Simulation summary

KNaY₂F₈ (No. 47) / r2SCAN meta-GGA / E_form -3.98 eV per atom
CaAg₂Sn₂ (No. 139) / r2SCAN meta-GGA / E_form -0.30 eV per atom
Mg2PtAl (P63/mmc) / r2SCAN meta-GGA / E_form -0.76 eV per atom
C₁₂H₁₂N₂O₂S (No. 2) / r²SCAN+rVV10 / E_form -0.19 eV per atom
Fe₂CuZn (No. 35) / r2SCAN meta-GGA / E_form 0.01 eV per atom
ScPt2Al4 (Pnma) / r2SCAN meta-GGA / E_form -0.99 eV per atom
Cs₃AmSb₂O₆ (No. 164) / r2SCAN meta-GGA / E_form -2.00 eV per atom
Nb5Si3P (P63/mcm) / r2SCAN meta-GGA / E_form -0.69 eV per atom
Y2FePt4Ge3 (P-4m2) / r2SCAN meta-GGA / E_form -0.90 eV per atom
FeAsSe (No. 4) / r2SCAN meta-GGA / E_form -0.22 eV per atom
TiNb14Sn (P4/mmm) / r2SCAN meta-GGA / E_form -0.03 eV per atom
VWCoIr (No. 47) / r2SCAN meta-GGA / E_form -0.18 eV per atom